DFT results

- cubic NiRh₂S₄ (Fd3̄m): r2SCAN meta-GGA cell volume per atom 16.2 Å^3/atom
- tetragonal Hf₂Si₂PSe (P4/nmm): r2SCAN meta-GGA cell volume per atom 18.0 Å^3/atom